[HSE06+D3] C₃S₂ [Cmce, orthorhombic]: min. optical phonon freq. at Γ (imag. as negative) = 20.51 1/cm
[PBEsol] ordered Ga₀.₇₅Al₀.₂₅As₀.₅Sb₀.₅ [R3m, rhombohedral], +2% [1-100] uniaxial strain (remark: without LO-TO splitting): top zone-centre optical mode = 353 1/cm
[PBEsol] ordered Sr₀.₅Ca₀.₅ScAsO [Pm, monoclinic] (remark: doubtful: it relaxed to a cell whose proportions differ from the given one's by over 8%): atomic volume = 21.3 Å³ per atom
[r2SCAN+D3(BJ)] ZnSb₂Se [R3m, rhombohedral] (remark: doubtful: the gap is so narrow that the bands may be inverted): directionally averaged hole effective mass (harmonic mean) = 0.157 m0
[PET-OMat-S+D3(BJ) (machine-learned potential)] ordered Mg₀.₅Cd₀.₅PbP₂ [I-4, tetragonal]: min. optical phonon freq. at Γ (imag. as negative) = 45.49 1/cm
[LDA (VWN)] CoPt2Pd2 [I4mm]: net spin moment = 0.57 μB per atom
[r²SCAN] CdPbNa₂Cl₆ [R3, rhombohedral]: electron band mass = 0.86 m0
[r²SCAN] Cu₂La₄O [I4/mmm, tetragonal]: average DOS within approximately ±0.2 eV of the Fermi level = 0.842 states/eV per atom
[mBJ] ordered Mg₀.₅Cd₀.₅O [R3m, rhombohedral] (remark: doubtful): directionally averaged hole effective mass (harmonic mean) = 1.359 m0
[RPA@r2SCAN] CuAu-ordered GaAlN2 [P-4m2]: E_f = -1.11 eV atom⁻¹
[PBEsol+D3(BJ)] Li₄NaNBr₂ [R-3m, rhombohedral] (remark: without LO-TO splitting): top zone-centre optical mode = 707 1/cm
[MACE-MPA-0 (machine-learned potential)] TaNi2Ag [P4/mmm], on the lattice of VNi2Ag: min. optical phonon freq. at Γ (imag. as negative) = 91.53 1/cm
[PBEsol] In₂Ni₄YLa [P-6m2, hexagonal]: average DOS within approximately ±0.2 eV of the Fermi level = 0.613 states/eV per atom, arithmetic mean of the Voigt and Reuss shear moduli = 34.00 GPa, isotropic Young's modulus in the Voigt–Reuss–Hill (VRH) scheme = 89.89 GPa, single-crystal elastic constant C11 = 157.2 GPa, single-crystal elastic constant C12 = 95.94 GPa, single-crystal elastic constant C13 = 54.21 GPa
[r2SCAN+rVV10] In₄PdNi [P4/mmm, tetragonal]: average DOS within approximately ±0.2 eV of the Fermi level = 0.427 states/eV per atom
[r2SCAN+D3(BJ)] AuNO₂F₆ [P2/m, monoclinic], 2 GPa: min. optical phonon freq. at Γ (imag. as negative) = 57.68 1/cm
[PET-MAD-S 1.6 (machine-learned potential)] HfLu₂O₅ [Cmcm, orthorhombic]: arithmetic mean of the Voigt and Reuss shear moduli = 58.16 GPa, isotropic Young's modulus in the Voigt–Reuss–Hill (VRH) scheme = 154.4 GPa, Poisson's ratio (Hill) = 0.327, longitudinal wave speed cL in a polycrystal = 5.149 km s⁻¹, polycrystalline shear wave velocity = 2.608 km s⁻¹, θD^el = 354.8 K
[PBEsol] AlMgIr₂ [P4/mmm, tetragonal]: E_f = -0.65 eV atom⁻¹
[HSE06] L12 Ni₃V [Pm-3m, cubic]: average DOS within approximately ±0.2 eV of the Fermi level = 0.590 states/eV per atom, near-EF spin polarization = 89.88 %, maximum spin magnetic moment on a single atom = 1.494 μ_B
[HSE06] PbCO2Cl [C2/m], +2% biaxial strain in the (010) plane, other dimensions held: calculated smallest direct gap = 4.434 eV
[MACE-MPA-0 (machine-learned potential)] Co₂C [Pnnm, orthorhombic], -2.4% [100] uniaxial strain: energy relative to the unstrained structure = 2.635 meV/atom, σ (uniaxial, tension positive) = -3.894 GPa
[HSE06] Sb₃Ga₂N₄As [R3m, rhombohedral]: E_f = 0.39 eV atom⁻¹
[PBEsol+DMFT] V2Zn5Fe [C222], on the lattice of V2AlZn5: maximum long-time d-shell magnetic moment in the paramagnetic phase = 2.736 μ_B, largest equal-time local magnetic moment of any d shell = 3.183 μ_B
[r²SCAN] Ga3BN3P [P3m1]: a = 3.188 angstrom, lattice parameter c = 10.57 angstrom, density = 5.232 g/cm^3, average nearest-neighbour interatomic distance = 1.863 angstrom
[r²SCAN] InHf₃N [Pm-3m, cubic]: density = 12.49 g/cm^3, average nearest-neighbour interatomic distance = 2.411 angstrom, a = 4.453 angstrom, mean Hf-site bond distance (CN = 2) = 2.226 angstrom